DFT results

Task: estimate the r²SCAN+D3(BJ) result for a sheet of PtPdTe3S (space group P3m1) (1 layer).
Answer: mean nearest-neighbour distance 2.615 Å, vertical height h between the lowest and highest atoms 7.915 Å and lattice constant a 3.920 Å

Task: estimate the r2SCAN result for a V_Ge^0 center (site 4 of 5) in SnGe5 (space group P63mc) (48-atom supercell).
Answer: average outward displacement of the defect's nearest neighbors -0.601 Å and largest displacement magnitude among host-lattice atoms 2.275 Å

Task: estimate the mTASK result for Na3HoCl6 (space group P21/c).
Answer: net magnetization 0.40 μB per atom

Q: What does BEEF-vdW give for the (101) Ta4CoP surface (space group P4/mcc) (3.8 Å thick film)?
A: The workfunction is 4.30 eV.